ordered AlSb0.125As0.875 (F-43m), chromium interstitial defect (Cr_i), atomically ordered alloy / r²SCAN / Bader charge of the Cr atom in charge state +2 0.83 e / Bader charge of the Cr atom in charge state +1 0.67 e